{"formula": "Fe5WSi4", "sg": "P4/mmm", "xc": "HSE12s", "calculated band gap [eV]": 0.00}
{"formula": "Li3CuI4", "sg": "Amm2", "xc": "r2SCAN+SOC", "remark": "doubtful: it includes the strain energy of another functional's geometry", "formation energy [eV per atom]": -1.18}